DFT results

the reaction Ti(N(CH3)2)2Cl2* + SiI3* → Ti(N(CH3)2)2Cl* + SiClI3* on Si-terminated C49-TiSi2(021) (axes a < c < b) was studied in rev-vdW-DF2 (remark: further bonds break past the saddle), where its Ti-Cl distance in the transition state (breaking bond) equals 2.71 Å, its Cl-Si distance in the transition state (forming bond) equals 2.61 Å, its magnitude of the transition state's imaginary frequency (rigid slab) equals 116 cm-1, its net Bader charge on the adsorbate in the transition state equals -1.39 e and its zero-point correction to the forward barrier equals -0.02 eV.